HSE06 hybrid DFT gives the Sc–Hf complex (Sc_Al–Hf_Al) in aluminum nitride (AlN) (charge -1, spin 1, about Cs symmetry, nucleus: N with 3 Al at 1.86 to 1.87 Å, 1 Sc at 2.13 Å and 1 Hf at 2.79 Å, 2.79 Å from the atom with the most spin) an isotropic part of the nitrogen-14 hyperfine tensor of 1.48 MHz, a ¹⁴N dipolar HFCC A_dip (A∥ = A_iso + 2A_dip) of -0.62 MHz, a ¹⁴N nuclear quadrupole coupling constant of -1.18 MHz, a quadrupole asymmetry parameter of 0.84, a net spin within the atom's Voronoi cell of 0.073 electrons and an integrated s spin density inside the atomic PAW sphere of 0.001 electrons.